DFT results

formula; symmetry; case; method; result
Hg4MnB2O6; Pnnm; -; PBE+U; largest spin moment on one atom 4.620 μB
potassium chromium oxide (KCr3O8); C2/m; (010)-layered antiferromagnetic order; DFT-PBE; "largest spin moment on one atom 2.412 μB; energy relative to the ferromagnetic start -2.79 meV per Cr atom"